DFT results

We ran r2SCAN+rVV10 on CoCp(CO)2 adsorbed on bare monoclinic ZrO2(-111) (non-dissociative adsorption, θ = 0.75 nm⁻²) and found that its d_min(Co_ads-Zr_surf) is 3.34 angstrom, its d_min(O_ads-Zr_surf) is 2.15 angstrom, its d_min(C_ads-O_surf) is 1.34 angstrom, its largest-magnitude change in C-O bond length on adsorption (signed) is 0.141 angstrom, its largest-magnitude change in Co-C bond length on adsorption (signed) is 0.132 angstrom and its largest C-C bond length change upon adsorption is -0.028 angstrom.